{"compound": "SiO2", "space_group": "Ima2", "system": "-1.6% biaxial strain in the (001) plane", "method": "WC", "remark": "doubtful", "hole eff. mass (directional harmonic avg.) [m_0]": 3.435}
{"compound": "PbMg3S4", "space_group": "#160", "system": "at a pressure of 3 GPa", "method": "PBE", "remark": "doubtful", "hole eff. mass (directional harmonic avg.) [m_0]": 2.026}
{"compound": "TiOF2", "space_group": "P4/mmm", "system": "at 6 GPa", "method": "LDA", "hole eff. mass (directional harmonic avg.) [m_0]": 0.545}
{"compound": "TiSiC2", "space_group": "#115", "method": "LDA", "hole eff. mass (directional harmonic avg.) [m_0]": 1.149}
{"compound": "H2HgSnO4", "space_group": "#26", "method": "r2SCAN", "hole eff. mass (directional harmonic avg.) [m_0]": 2.418}
{"compound": "YSc2AlN4", "space_group": "#66", "method": "r2SCAN", "hole eff. mass (directional harmonic avg.) [m_0]": 0.368}
{"compound": "InAlBN3", "space_group": "#156", "method": "AM05", "hole eff. mass (directional harmonic avg.) [m_0]": 0.548}
{"compound": "LaTeCl", "space_group": "P4/nmm", "method": "SCAN", "hole eff. mass (directional harmonic avg.) [m_0]": 0.471}
{"compound": "PX-phase lead titanate", "system": "biaxially strained by -0.75% in the (001) plane", "method": "PBE", "hole eff. mass (directional harmonic avg.) [m_0]": 1.228, "strain-induced change in total energy [meV atom⁻¹]": 0.618, "average in-plane normal stress (+ tensile, − compressive) [GPa]": -0.592}
{"compound": "ZnGe3O7", "space_group": "C2", "method": "vdW-DF-cx", "hole eff. mass (directional harmonic avg.) [m_0]": 1.734}
{"compound": "Ba3PbTi2O9", "space_group": "#99", "system": "at a pressure of 15 GPa", "method": "PBEsol", "hole eff. mass (directional harmonic avg.) [m_0]": 0.519}
{"compound": "Cs2CuBiBr6", "space_group": "#225", "method": "r2SCAN", "hole eff. mass (directional harmonic avg.) [m_0]": 0.438}
{"compound": "LaOBiS2", "space_group": "P4/nmm", "system": "-0.75% uniaxial strain along [110]", "method": "PBE+rVV10L", "remark": "doubtful", "hole eff. mass (directional harmonic avg.) [m_0]": 1.503}
{"compound": "ordered Al0.5Ga0.5P", "space_group": "#115", "method": "WC", "hole eff. mass (directional harmonic avg.) [m_0]": 0.279}
{"compound": "GeSi5", "space_group": "#44", "system": "shear strain of +1.2% between the [100] and [001] directions", "method": "r2SCAN", "hole eff. mass (directional harmonic avg.) [m_0]": 0.210, "strain-induced change in total energy [meV atom⁻¹]": 0.742, "shear stress [GPa]": 0.967}
{"compound": "MgZnGe2O6", "space_group": "#146", "system": "constrained to the MgZnSn2O6 lattice", "method": "r2SCAN", "hole eff. mass (directional harmonic avg.) [m_0]": 1.947, "Hill shear modulus [GPa]": 36.98, "VRH-averaged elastic modulus E [GPa]": 76.95, "elastic stiffness constant C11 [GPa]": 198.6, "elastic stiffness constant C12 [GPa]": 71.96}